1. cubic AsIrTe(201) in P2₁3, No. 198: r²SCAN+rVV10 γ_surf 1.7 J/m2
2. trigonal Sr₃HfV₂O₉ (strontium hafnium vanadium oxide) in P3̄m1, No. 164, (011̄2) face: r²SCAN γ_surf 1.1 J/m2
3. D022 titanium trialuminide(112) in I4/mmm, No. 139: r²SCAN γ_surf 1.6 J/m2
4. Be2Mn2Al3Rh5Se16 in P2/m, (011) surface: r²SCAN γ_surf 0.8 J/m2